Simulation summary

Calculations on C on O's site next to Mg on Hf's site in monoclinic HfO2 (P21/c) (charge 0, spin 1, on the O site with 3 Hf at a mean 2.08 Å, about C1 symmetry, nucleus: O with 3 Hf at 2.13 to 2.18 Å and 1 Mg at 2.29 Å, 2.68 Å from the atom with the most spin) with PBEsol on HSE06 geometries (remark: the ground state is unsure) yield a ¹⁷O isotropic hyperfine coupling constant of -10.4 MHz, a uniaxial hyperfine constant b of the oxygen-17 nucleus (A∥ = a + 2b) of -2.72 MHz, a C_Q(¹⁷O) of 0.85 MHz and a Voronoi spin population of the atom of 0.046 electrons.
With PBEsol on HSE06 geometries, we obtain for a vacant Zn site complexed with a substitutional S impurity at the O site (Va_{Zn}–S_{O}) in wurtzite ZnO (charge -1, spin 1/2, about Cs symmetry, nucleus: O with 4 Zn at 1.96 to 1.98 Å, 3.48 Å from the atom with the most spin, mean of 2 alike) (remark: this charge is never the stable one) a ¹⁷O isotropic hyperfine coupling constant of -1.29 MHz, a uniaxial hyperfine constant b of the oxygen-17 nucleus (A∥ = a + 2b) of -2.70 MHz, a C_Q(¹⁷O) of -0.54 MHz and a Voronoi spin population of the atom of 0.016 electrons.
Calculations on Sc on Mg's site next to Ti on Mg's site in MgO (Fm-3m) (charge 0, spin 3/2, about C2v symmetry, nucleus: O with 5 Mg at 2.07 to 2.11 Å and 1 Ti at 2.23 Å, 2.23 Å from the atom with the most spin, mean of 2 alike) with r2SCAN on HSE06 geometries (remark: in a test radical the isotropic part was over 25% off the all-electron value) yield a ¹⁷O isotropic hyperfine coupling constant of -0.74 MHz and a uniaxial hyperfine constant b of the oxygen-17 nucleus (A∥ = a + 2b) of 0.55 MHz.
Calculations on the Ga self-interstitial complexed with a substitutional Mg impurity at the Ga site (Gaᵢ–Mg_{Ga}) in beta-Ga₂O₃ (C2/m, no. 12) (charge +1, spin 1/2, on the Ga site with 6 O at a mean 2.00 Å, about C1 symmetry, nucleus: O with 2 Ga at 1.82 Å and 1 Mg at 2.05 Å, 2.92 Å from the atom with the most spin) with HSE06 (remark: this charge is never the stable one) yield a ¹⁷O isotropic hyperfine coupling constant of -78.5 MHz, a uniaxial hyperfine constant b of the oxygen-17 nucleus (A∥ = a + 2b) of -14.4 MHz, a C_Q(¹⁷O) of 4.84 MHz, a η_Q of 0.41, a Voronoi spin population of the atom of 0.092 electrons and a N_s↑ − N_s↓ in the atom's PAW sphere of 0.009 electrons.
With r2SCAN on HSE06 geometries, we obtain for Ge on La's site in hexagonal La2O3 (P-3m1) (charge 0, spin 1/2, about C3v symmetry, nucleus: O with 1 Ge at 1.93 Å and 3 La at 2.51 to 2.56 Å, 1.93 Å from the atom with the most spin, mean of 3 alike) (remark: this charge is never the stable one; in a test radical the isotropic part was over 25% off the all-electron value) a ¹⁷O isotropic hyperfine coupling constant of -103 MHz and a uniaxial hyperfine constant b of the oxygen-17 nucleus (A∥ = a + 2b) of -20.0 MHz.
Calculations on a substitutional Os impurity at the Ga site (Os_{Ga}) in InGaZnO₄ (P2/m, no. 10) (Ga and Zn ordered in rows, charge 0, spin 3/2, about Cs symmetry, nucleus: O with 1 Ga at 1.84 Å, 1 Os at 1.96 Å and 1 Zn at 2.03 Å, 1.96 Å from the atom with the most spin, mean of 2 alike) with HSE06 yield a ¹⁷O isotropic hyperfine coupling constant of -13.0 MHz, a uniaxial hyperfine constant b of the oxygen-17 nucleus (A∥ = a + 2b) of 3.43 MHz, a C_Q(¹⁷O) of 4.63 MHz, a η_Q of 0.60, a Voronoi spin population of the atom of 0.178 electrons and a N_s↑ − N_s↓ in the atom's PAW sphere of 0.005 electrons.
Calculations on Cu in an interstitial position complexed with a substitutional Zn impurity at the Al site (Cuᵢ–Zn_{Al}) in corundum (Al₂O₃) (charge +1, spin 1/2, about C1 symmetry, nucleus: O with 3 Al at 1.85 to 2.03 Å, 1 Cu at 1.96 Å and 1 Zn at 2.13 Å, 1.96 Å from the atom with the most spin) with DD-PBE0 on HSE06 geometries yield a ¹⁷O isotropic hyperfine coupling constant of -33.2 MHz, a uniaxial hyperfine constant b of the oxygen-17 nucleus (A∥ = a + 2b) of -12.8 MHz and a Voronoi spin population of the atom of 0.064 electrons.
With r2SCAN on HSE06 geometries, we obtain for H in an interstitial position complexed with a substitutional Ti impurity at the Hf site (Hᵢ–Ti_{Hf}) in HfZrO₄ (Pc, no. 7) (polar orthorhombic phase, Hf and Zr in alternate (001) planes, charge -2, spin 1/2, about C1 symmetry, nucleus: O with 1 Ti at 2.13 Å, 2 Zr at 2.14 to 2.25 Å and 1 Hf at 2.23 Å, 2.13 Å from the atom with the most spin) (remark: in a test radical the isotropic part was over 25% off the all-electron value) a ¹⁷O isotropic hyperfine coupling constant of 0.88 MHz and a uniaxial hyperfine constant b of the oxygen-17 nucleus (A∥ = a + 2b) of -1.88 MHz.